1. clean (111) surface of iridium, Cl atom (bonded to Si, and to Ir of the surface; Cl-Si 2.43 Å, Cl-surface Ir 2.42 Å; one of 2 alike) of intact adsorbed SiHCl3, adsorption density 0.98 nm⁻²: r2SCAN ΔSCF on r2SCAN+rVV10 geometries (remark: not checked against measurements; partly dissociated, with a bond stretched by over 18%; at best metastable, as a reacted form is lower) Cl 2p3/2 binding energy plus the adsorbate-free surface's work function minus the 2p3/2 binding energy of Cl bonded to Si in gaseous SiHCl<sub>3</sub> -2.97 eV, Cl 2p3/2 XPS shift due to initial-state effects, relative to Si-bound Cl in SiHCl<sub>3</sub> vapor, after adding the work function of the surface without adsorbate 0.30 eV, Cl 2p3/2 final-state shift (screening part only) vs. Si-bonded Cl in SiHCl<sub>3</sub>(g), after adding the adsorbate-free surface work function -3.27 eV
2. clean (111) surface of copper, Cl atom (bonded to Mo, and to 2 Cu of the surface; one of 2 alike) of intact adsorbed MoOCl4, adsorption density 1.14 nm⁻²: PBEsol ΔSCF on r2SCAN+rVV10 geometries (remark: not checked against measurements; at best metastable, as a reacted form is lower) Cl 2p3/2 binding energy plus the adsorbate-free surface's work function minus the 2p3/2 binding energy of Cl bonded to Mo in gaseous MoOCl<sub>4</sub> -2.01 eV
3. amorphous SiO<sub>2</sub> with 4.1 Si-CH<sub>3</sub> groups/nm², Cl atom (bonded to Si of the surface) of reacted BCl3 (split into CH3BCl2 (with CH3 from the slab, with no bond to the surface) and Cl (on Si)), adsorption density 0.69 nm⁻²: HSE06 ΔSCF on r2SCAN+rVV10 geometries (remark: not checked against measurements; one small patch, and a learned potential made the glass; other products may be lower) Cl 2p3/2 core-electron binding energy shift (ΔCEBE) relative to Cl bound to B in an isolated BCl<sub>3</sub> molecule -2.02 eV
4. clean (110) surface of molybdenum, Cl atom (bonded to 3 Mo of the surface) of the adsorbed product of the step MoOCl4 → MoOCl3* + Cl*, adsorption density 0.89 nm⁻²: PBEsol ΔSCF on r2SCAN+rVV10 geometries (remark: not checked against measurements; the product may have lower forms) Cl 2p3/2 binding energy plus the adsorbate-free surface's work function minus the 2p3/2 binding energy of Cl bonded to Mo in gaseous MoOCl<sub>4</sub> -1.61 eV
5. β-Si<sub>3</sub>N<sub>4</sub>(0001) surface with 6.0 NH<sub>2</sub> and 6.0 NH groups per nm², Cl atom (in AlCl2; bonded to Al; accepting an H bond from N; one of 2 alike) of the adsorbed product of the step N-H* + AlCl3 → N-AlCl2* + HCl, adsorption density 0.67 nm⁻²: HSE06 ΔSCF on r2SCAN+rVV10 geometries (remark: not checked against measurements; the product may have lower forms) Cl 2p3/2 core-electron binding energy shift (ΔCEBE) relative to Cl bound to Al in an isolated AlCl<sub>3</sub> molecule -3.78 eV
6. hydroxylated (-111) surface of monoclinic HfO<sub>2</sub> with 2.3 terminal and 2.3 bridging OH groups per nm², Cl atom (in Cl3Zr; bonded to Zr, and to Hf of the surface; Cl-Zr 2.53 Å, Cl-surface Hf 2.69 Å) of the adsorbed product of the step O-H* + ZrCl4 → O-ZrCl3* + HCl, adsorption density 0.76 nm⁻²: r2SCAN ΔSCF on r2SCAN+rVV10 geometries (remark: not checked against measurements; the product may have lower forms) Cl 2p3/2 core-electron binding energy shift (ΔCEBE) relative to Cl bound to Zr in an isolated ZrCl<sub>4</sub> molecule -2.13 eV, initial-state term of ΔE<sub>B</sub>(Cl 2p3/2) relative to Cl attached to Zr in ZrCl<sub>4</sub> gas -0.95 eV, final-state contribution to the Cl 2p3/2 core-level shift relative to Cl bonded to Zr in gas-phase ZrCl<sub>4</sub> -1.18 eV
7. amorphous Al2O3 with 7.2 F per nm², Cl atom (bonded to Ti; Cl-Ti 2.17 Å) of intact adsorbed TiCl4, coverage 0.90 per nm²: HSE06 ΔSCF on r2SCAN+rVV10 geometries (remark: not checked against measurements; one small patch, and a learned potential made the glass; the surface is metastable, as it has a lower form; partly dissociated, with a bond stretched by over 18%; a bond of the surface opens) Cl 2p3/2 core-electron binding energy shift (ΔCEBE) relative to Cl bound to Ti in an isolated TiCl<sub>4</sub> molecule -0.83 eV
8. OH/H-terminated Si(100)-(2×1) (one of each per dimer, all OH on the same side of the dimer row), Cl atom (bonded to Si of the surface) of reacted BCl3 (split into BCl2HO (with OH from the slab, with no bond to the surface) and Cl (on Si)), adsorption density 0.85 nm⁻²: HSE06 ΔSCF on r2SCAN+rVV10 geometries (remark: not checked against measurements; other products may be lower) Cl 2p3/2 core-electron binding energy shift (ΔCEBE) relative to Cl bound to B in an isolated BCl<sub>3</sub> molecule -3.29 eV
9. pristine CoSi<sub>2</sub>(111) terminated by a complete Si–Co–Si triple layer, Cl atom (bonded to Si and Co of the surface) of reacted BCl3 (split into BCl2 (on Co and Si) and Cl (on Co and Si)), adsorption density 0.91 nm⁻²: RPBE ΔSCF on r2SCAN+rVV10 geometries (remark: not checked against measurements; other products may be lower) Cl 2p3/2 binding energy plus the adsorbate-free surface's work function minus the 2p3/2 binding energy of Cl bonded to B in gaseous BCl<sub>3</sub> -2.93 eV
10. bare Ru(0001), Cl atom (bonded to Ti, and to Ru of the surface; one of 2 alike) of intact adsorbed TiCl4, coverage 0.99 per nm²: PBEsol ΔSCF on r2SCAN+rVV10 geometries (remark: not checked against measurements) Cl 2p3/2 binding energy plus the adsorbate-free surface's work function minus the 2p3/2 binding energy of Cl bonded to Ti in gaseous TiCl<sub>4</sub> -2.31 eV
11. bare NiSi (010) substrate (Pnma axes, b < a, c), Cl atom (in CH3AlCl; bonded to Al, and to Ni of the surface) of reacted AlMe2Cl (split into CH3AlCl (on Ni and Si) and CH3 (on Si)), adsorption density 0.89 nm⁻²: PBEsol ΔSCF on r2SCAN+rVV10 geometries (remark: not checked against measurements; the thin slab distorts; the surface is metastable, as it has a lower form; other products may be lower) core-level Cl 2p3/2 binding-energy shift (relative to Cl bonded to Al in gaseous AlMe2Cl, after adding the adsorbate-free surface's work function) -1.76 eV
12. pristine am-InGaZnO<sub>4</sub> surface, Cl atom (bonded to Ti, and to In of the surface) of intact adsorbed TiCl4, adsorption density 0.86 nm⁻²: PBEsol ΔSCF on r2SCAN+rVV10 geometries (remark: not checked against measurements; one small patch, and a learned potential made the glass) Cl 2p3/2 core-electron binding energy shift (ΔCEBE) relative to Cl bound to Ti in an isolated TiCl<sub>4</sub> molecule -1.38 eV
13. bare NiAl (110) substrate, Cl atom (bonded to Ni and 2 Al of the surface) of reacted PCl3 (split into P (on Al and Ni) and 3 × Cl (on Al and Ni)), adsorption density 1.08 nm⁻²: RPBE ΔSCF on r2SCAN+rVV10 geometries (remark: not checked against measurements; other products may be lower) Cl 2p3/2 binding energy plus the adsorbate-free surface's work function minus the 2p3/2 binding energy of Cl bonded to P in gaseous PCl<sub>3</sub> -2.82 eV
14. bare RuAl (110) substrate, Cl atom (bonded to Al and 2 Ru of the surface; one of 2 alike) of reacted SiCl4 (split into Cl2Si (on Ru) and 2 × Cl (on Al and Ru)), adsorption density 1.00 nm⁻²: RPBE ΔSCF on r2SCAN+rVV10 geometries (remark: not checked against measurements; other products may be lower) Cl 2p3/2 binding energy plus the adsorbate-free surface's work function minus the 2p3/2 binding energy of Cl bonded to Si in gaseous SiCl<sub>4</sub> -3.11 eV
15. clean anatase TiO<sub>2</sub>(101), Cl atom (in Cl2Hf; bonded to Hf) of the adsorbed product of the step HfCl3* → HfCl2* + Cl* (earlier: HfCl4 dissociates at its bond to Cl), adsorption density 0.86 nm⁻²: PBEsol ΔSCF on r2SCAN+rVV10 geometries (remark: not checked against measurements; the product may have lower forms) Cl 2p3/2 core-electron binding energy shift (ΔCEBE) relative to Cl bound to Hf in an isolated HfCl<sub>4</sub> molecule -2.18 eV